First-principles data

We ran r2SCAN on r2SCAN+rVV10 geometries on a C atom (bonded to O and Co, and to N of the surface) of intact adsorbed CoCp(CO)2 on bare (10-10) face of GaN (coverage 1.01 per nm²) and found that its net Bader charge of the carbon atom in the ground state is 1.19 e.
When a surface C atom (bonded to 3 H, and to Cl of the adsorbate; 0.4 Å above the adsorbate-free surface's top heavy atom) beside reacted SiCl4 (split into Cl3Si (on O) and CH3Cl (with CH3 from the slab, with no bond to the surface)) on SiO2(101) (α-cristobalite, 4.9 OCH3 nm⁻²) (coverage 0.61 per nm²) is calculated with r2SCAN on r2SCAN+rVV10 geometries (remark: other products may be lower), the net Bader charge of the carbon atom in the ground state is 0.09 e and the final-state partial charge on C from Bader analysis, including the charge of the core hole is -0.87 e.
When a C atom (bonded to O and 2 C, and to Ti of the surface) of intact adsorbed hexafluoroacetylacetone (enol) on TiN(111), with a full layer of NH in the places of the next N (coverage 1.08 per nm²) is calculated with r2SCAN on r2SCAN+rVV10 geometries (remark: an idealized termination; a bond of the surface opens), the net Bader charge of the carbon atom in the ground state is 0.41 e, the final-state partial charge on C from Bader analysis, including the charge of the core hole is -0.60 e and the increase in the adsorbate's Bader electron population with the core hole (an overestimate of the charge transfer) is 0.51.
When a C atom (bonded to 3 H and N; one of 2 alike) of intact adsorbed SiMe3(NMe2) on bare zinc-blende ZnS(110) (coverage 0.82 per nm²) is calculated with r2SCAN on r2SCAN+rVV10 geometries, the net Bader charge of the carbon atom in the ground state is 0.34 e, the final-state partial charge on C from Bader analysis, including the charge of the core hole is -0.81 e, the increase in the adsorbate's Bader electron population with the core hole (an overestimate of the charge transfer) is 0.12 and the range (max − min) of C 1s shifts over like atoms in the initial-state approximation is 0.11 eV.